Simulation summary

* rhombohedral LaScSbTe (R3m): PBEsol lowest ω_opt(Γ) (< 0 if imaginary) 114.2 cm⁻¹, ab-plane electron-phonon resistivity at room temperature 23.08 μΩ·cm, c-axis ρe-ph at room temperature 19.96 μΩ·cm, electron-phonon coupling constant λ 0.236, electron mean free path λ (300 K) 9.131 nm
* orthorhombic Sr2CdS3 (Immm): r2SCAN+D3(BJ) V/N 24.7 Å³ per atom
* SrInCuS3 (Cmcm): PET-OMAD-S (machine-learned potential) V/N 20.2 Å³ per atom
* tetragonal SrRhGa6 (P4/mmm): vdW-DF-cx (remark: doubtful: it includes the strain energy of another functional's geometry) ΔEf -0.47 eV per atom
* cubic BeS2 (Pa-3): r2SCAN+D3(BJ)-ATM lowest ω_opt(Γ) (< 0 if imaginary) 192.8 cm⁻¹, mean electronic dielectric constant ε∞ 8.116, zero-frequency electronic refractive index (directional average) 2.849, birefringence (ne − no) 0.000
* rhombohedral Ni4Au (R-3m), at p = 2 GPa: HSE06 (remark: doubtful: the cell isn't fully relaxed) calculated band gap 0.00 eV
* trigonal ordered In0.75Al0.25P0.5As0.5 (P3m1), -1.5% [1-100] uniaxial strain: r²SCAN strain energy 1.655 meV atom⁻¹, σ_uniaxial (tensile > 0) -1.370 GPa
* orthorhombic SnSe (Fmm2): LDA (remark: doubtful) lowest ω_opt(Γ) (< 0 if imaginary) 38.58 cm⁻¹
* trigonal CsRbTeF6 (P3), (0001)-plane biaxial strain: +0.5%: r²SCAN strain energy 0.125 meV atom⁻¹, mean in-plane stress (negative in compression) 0.215 GPa
* orthorhombic Sc2Ru3In (Cmmm): OFR2 V/N 16.1 Å³ per atom
* tetragonal BaSr2PbSb2O (I4mm): PBEsol CBM effective mass 0.34 mₑ
* CdRhF6 (R-3): PBEsol ΔEf -1.75 eV per atom
* orthorhombic Ca6PtAg (Amm2), +1.5% [010] uniaxial strain: PBEsol (remark: without LO-TO splitting) top zone-centre optical mode 197 cm⁻¹
* trigonal Zr2SnS2Se4 (P3m1): r2SCAN+D3(BJ) (remark: without LO-TO splitting) top zone-centre optical mode 327 cm⁻¹
* triclinic ordered ScIn0.75Ga0.25O3 (P-1): MACE-MPA-0 (machine-learned potential) GH 46.97 GPa, Young's modulus (Voigt–Reuss–Hill average) 127.3 GPa, ν_VRH 0.356, longitudinal wave speed cL in a polycrystal 6.168 km/s, vt (polycrystal) 2.919 km/s, θD from the mean sound velocity 429.0 K
* ZnCuTeF (P4/nmm): HISS+SOC density of electronic states g(E) within roughly 0.2 eV on either side of the Fermi level 0.188 states/eV per atom